formula  symmetry  system  functional  μ(Mn) at the transition state [μ_B]
W2C  P-31m, #162  Mn_i diffusion  RPBE on r²SCAN geometries  1.31